* BaMg2InGa [I4mm]: r2SCAN highest phonon energy 27 meV
* CaNiIn2 [Cmcm]: r2SCAN highest phonon energy 25 meV
* Ti4BN2 [Cmcm]: r2SCAN highest phonon energy 77 meV
* Mo8P5 [Pm]: r2SCAN highest phonon energy 63 meV
* LaIrGe3 [I4mm]: PBEsol with spin–orbit coupling highest phonon energy 35 meV
* tungsten mononitride [Cm]: PBEsol with spin–orbit coupling highest phonon energy 89 meV
* ZrNi2Si2 [I4/mmm]: r2SCAN highest phonon energy 61 meV
* CaCu5-type YCu5: r2SCAN highest phonon energy 36 meV
* iridium monoboride [Cmcm]: PBEsol with spin–orbit coupling highest phonon energy 90 meV
* Ti5CN4 [Immm]: r2SCAN highest phonon energy 85 meV
* rock-salt magnesium selenide [Fm-3m], p-type conduction: PBEsol on HSE06 bands with spin–orbit coupling highest phonon energy 40 meV
* SrRu2Ge2 [I4/mmm]: r2SCAN highest phonon energy 35 meV